Simulation summary

- MnS2 [R-3m]: rev-vdW-DF2 density 3.715 g/cm³, mean distance to the nearest neighbour 2.320 Å, lattice constant a 3.271 Å, lattice constant c 17.23 Å, mean distance from the Mn site to its 6 nearest neighbours 2.320 Å [experiment: MnS2 (hauerite, Pa-3): density 3.46 g/cm³ (from specific gravity)]